Within PW91, a neutral P monovacancy (site 6 of 6) in β-ruthenium tetraphosphide (30-atom supercell, P-rich conditions) (remark: doubtful: it includes the strain energy of another functional's geometry) is found to have a formation energy E<sub>f</sub> of 3.32 eV.

A neutral interstitial Cu atom in SiGe<sub>5</sub>N<sub>8</sub> in Pm (28-atom supercell, referenced to the pure elements) was studied in MACE-MPA-0+D3(BJ) (machine-learned potential), where its formation energy E<sub>f</sub> equals 1.92 eV.

A neutral As-on-In antisite (next to 2 P and 2 Sb) in In4P2AsSb in Amm2 (32-atom cell, from the pure elements) was studied in PET-OMat-S (machine-learned potential), where its formation energy E<sub>f</sub> equals 1.06 eV.

A neutral interstitial Li atom in SnGeSi<sub>10</sub> in P1 (24-atom supercell, referenced to the pure elements) was studied in GGA-PBEsol (remark: doubtful: it includes the strain energy of another functional's geometry), where its formation energy E<sub>f</sub> equals -0.04 eV.

Within PET-OMat-S (machine-learned potential), a neutral Ti antisite on the Cr site in TiCrC<sub>2</sub> in R-3m (28-atom supercell, referenced to the pure elements) is found to have a formation energy E<sub>f</sub> of -1.89 eV.

Within GGA-PBE, a neutral Zn monovacancy (site 2 of 5) in Zn<sub>5</sub>S<sub>2</sub>Te<sub>3</sub> in Cm (30-atom supercell, referenced to the pure elements) (remark: doubtful: it includes the strain energy of another functional's geometry) is found to have a formation energy E<sub>f</sub> of 1.34 eV.

A neutral Cr monovacancy (6-fold site) in dichromium pentafluoride in C2/c (28-atom supercell, Cr-rich conditions) was studied in r2SCAN+rVV10 (remark: doubtful: it includes the strain energy of another functional's geometry), where its formation energy E<sub>f</sub> equals 3.63 eV.

Within r2SCAN+rVV10, a neutral Nb antisite on the vanadium site in NbVO<sub>5</sub> in Cm (28-atom supercell, referenced to the pure elements) is found to have a formation energy E<sub>f</sub> of -1.33 eV.

Within GGA-PBEsol, a neutral Mg monovacancy in ringwoodite (dimagnesium silicate) (28-atom supercell, referenced to the pure elements) is found to have a formation energy E<sub>f</sub> of 8.35 eV.

Within GGA-PBEsol, a neutral Cu monovacancy (site 1 of 4) in IrCu<sub>7</sub> in P4/mmm (32-atom supercell, Cu-rich conditions) is found to have a formation energy E<sub>f</sub> of 1.50 eV.

Within GGA-PBE, a neutral Gd monovacancy in LaGdH<sub>6</sub> in R-3m (32-atom supercell, referenced to the pure elements) is found to have a formation energy E<sub>f</sub> of 6.36 eV.

Within r2SCAN meta-GGA, a neutral Hf antisite on the Sn site in Hf<sub>2</sub>SnSiO<sub>8</sub> in I-4m2 (48-atom supercell, referenced to the pure elements) (remark: doubtful) is found to have a formation energy E<sub>f</sub> of -5.43 eV.

Within r2SCAN meta-GGA, a neutral Ga monovacancy in CaGa<sub>2</sub>Sb<sub>2</sub> in R-3m (35-atom supercell, referenced to the pure elements) is found to have a formation energy E<sub>f</sub> of 1.77 eV.

A neutral Ge vacancy (site 6 of 6) in SiGe in P1 (24-atom cell, Ge-rich) was studied in DFT-LDA (remark: doubtful: it includes the strain energy of another functional's geometry), where its formation energy E<sub>f</sub> equals 2.68 eV.

A neutral Se monovacancy in a sheet of gallium(II) selenide (36-atom supercell, Se-rich conditions) was studied in PET-OMat-S (machine-learned potential), where its formation energy E<sub>f</sub> equals 2.64 eV.

Within GGA-PBEsol, a neutral Sn vacancy in Sn3SiO8 in R-3 (24-atom cell, from the pure elements) (remark: doubtful) is found to have a formation energy E<sub>f</sub> of 10.72 eV.